First-principles data

| Crystal | Space group | Method | Result |
|---|---|---|---|
| rhombohedral In2YCsI6 | R3, #146 | r²SCAN | orientationally averaged effective hole mass (harmonic average) 0.673 m₀; frequency of the highest optical mode at Γ in the computed cell 150.9 1/cm |
| monoclinic Ag2BaSiS2Te2 | C2, #5 | WC | orientationally averaged effective hole mass (harmonic average) 0.448 m₀ |